| Compound | Symmetry | Theory | Remark | Result |
|---|---|---|---|---|
| potassium hexafluorotantalate(V) | Fm3̄m | DFT (LDA) | - | elastic stiffness coefficient c11 66.53 GPa; elastic stiffness coefficient c12 2.98 GPa; elastic stiffness coefficient c44 0.27 GPa |
| GaAsO₃ | R3m | MACE-MPA-0 (machine-learned potential) | - | elastic stiffness coefficient c11 191.2 GPa; elastic stiffness coefficient c12 105.5 GPa; elastic stiffness coefficient c13 18.85 GPa; elastic stiffness coefficient c33 103.7 GPa; elastic stiffness coefficient c44 2.57 GPa |
| Al2RuGa3 | R-3m | PET-OMat-S (machine-learned potential) | doubtful: the cell is unstable against strain in DFT | elastic stiffness coefficient c11 80.72 GPa; elastic stiffness coefficient c12 75.23 GPa; elastic stiffness coefficient c13 94.58 GPa; elastic stiffness coefficient c33 190.1 GPa; elastic stiffness coefficient c44 38.92 GPa |
| TaBiO₅ | P4/n | MACE-MPA-0 (machine-learned potential) | doubtful: the cell is unstable against strain in DFT | elastic stiffness coefficient c11 -29.42 GPa; elastic stiffness coefficient c12 82.03 GPa; elastic stiffness coefficient c13 38.32 GPa; elastic stiffness coefficient c33 164.1 GPa; elastic stiffness coefficient c44 -79.74 GPa |
| KBaSb | P4/nmm | PET-OMat-S (machine-learned potential) | doubtful: the cell is unstable against strain in DFT | elastic stiffness coefficient c11 19.71 GPa; elastic stiffness coefficient c12 0.96 GPa; elastic stiffness coefficient c13 10.01 GPa; elastic stiffness coefficient c33 25.94 GPa; elastic stiffness coefficient c44 -15.60 GPa |
| ZrZn₂Ga | Fm3̄m | PET-OMat-S (machine-learned potential) | doubtful: the cell is unstable against strain in DFT | elastic stiffness coefficient c11 42.88 GPa; elastic stiffness coefficient c12 97.79 GPa; elastic stiffness coefficient c44 3.09 GPa |
| Rb₂ScInBr₆ | R3̄ | DFT-PBEsol | - | elastic stiffness coefficient c11 27.50 GPa; elastic stiffness coefficient c12 17.17 GPa; elastic stiffness coefficient c13 10.97 GPa; elastic stiffness coefficient c33 15.06 GPa; elastic stiffness coefficient c44 2.63 GPa; highest zone-center phonon frequency of the computed cell 221.8 cm-1 |
| PtPdSi | P4/nmm | MACE-MPA-0 (machine-learned potential) | - | elastic stiffness coefficient c11 208.9 GPa; elastic stiffness coefficient c12 176.9 GPa; elastic stiffness coefficient c13 158.0 GPa; elastic stiffness coefficient c33 321.1 GPa; elastic stiffness coefficient c44 -29.42 GPa |
| MnInSn | I4mm | DFT-PBEsol | doubtful: the cell is unstable against strain in DFT | elastic stiffness coefficient c11 92.45 GPa; elastic stiffness coefficient c12 45.94 GPa; elastic stiffness coefficient c13 51.05 GPa; elastic stiffness coefficient c33 67.43 GPa; elastic stiffness coefficient c44 -58.65 GPa |
| Zr₂TaNbGe₂ | P4̄m2 | PET-MAD-S 1.6 (machine-learned potential) | - | elastic stiffness coefficient c11 148.8 GPa; elastic stiffness coefficient c12 174.8 GPa; elastic stiffness coefficient c13 64.35 GPa; elastic stiffness coefficient c33 288.5 GPa; elastic stiffness coefficient c44 66.90 GPa |
| Cd₂PbS₂Te | P3m1 | PET-OMat-S (machine-learned potential) | - | elastic stiffness coefficient c11 47.45 GPa; elastic stiffness coefficient c12 34.52 GPa; elastic stiffness coefficient c13 29.57 GPa; elastic stiffness coefficient c33 60.55 GPa; elastic stiffness coefficient c44 -3.33 GPa |
| Li₂AuCl | Fm3̄m | HSEsol | doubtful: the cell is unstable against strain in DFT | elastic stiffness coefficient c11 91.94 GPa; elastic stiffness coefficient c12 4.20 GPa; elastic stiffness coefficient c44 -9.94 GPa |
| Zr₂VMoGa₂ | P4̄m2 | PET-OMat-S (machine-learned potential) | - | elastic stiffness coefficient c11 151.0 GPa; elastic stiffness coefficient c12 170.6 GPa; elastic stiffness coefficient c13 85.01 GPa; elastic stiffness coefficient c33 250.3 GPa; elastic stiffness coefficient c44 73.29 GPa |
| TaTiSb | P4/nmm | PET-MAD-S 1.6 (machine-learned potential) | doubtful: the cell is unstable against strain in DFT | elastic stiffness coefficient c11 134.9 GPa; elastic stiffness coefficient c12 135.2 GPa; elastic stiffness coefficient c13 117.8 GPa; elastic stiffness coefficient c33 231.1 GPa; elastic stiffness coefficient c44 -41.00 GPa |
| ZrNiCuAl | F4̄3m | EAM (force field) | - | elastic stiffness coefficient c11 101.0 GPa; elastic stiffness coefficient c12 105.2 GPa; elastic stiffness coefficient c44 50.25 GPa |
| YbIn2Sb2 | P-3m1 | MACE-MPA-0 (machine-learned potential) | doubtful: the cell is unstable against strain in DFT | elastic stiffness coefficient c11 22.48 GPa; elastic stiffness coefficient c12 33.82 GPa; elastic stiffness coefficient c13 16.79 GPa; elastic stiffness coefficient c33 25.92 GPa; elastic stiffness coefficient c44 -109.2 GPa |